Simulation summary

formula, symmetry, case, method, work function Φ [eV]
Sc4SiS2, Cmcm, (130) surface, r2SCAN+rVV10, 3.49